DFT results

Bi₂Al₂Ti₈KN₃ in P4/mmm, no. 123 was studied in r2SCAN meta-GGA, where its ΔH_f equals -0.95 eV atom⁻¹.

Within HSE06 hybrid DFT, potassium disilicate in P2₁/c, no. 14 is found to have a calculated electronic band gap of 6.09 eV.

a (100)-oriented ZrSm₂PbO₇ surface in P-4m2, no. 115 was studied in r2SCAN meta-GGA, where its surface energy per unit area equals 1.29 J m-2.

Within r2SCAN+rVV10, NbNaSb in P4/nmm, no. 129 is found to have a calculated electronic band gap of 0.00 eV.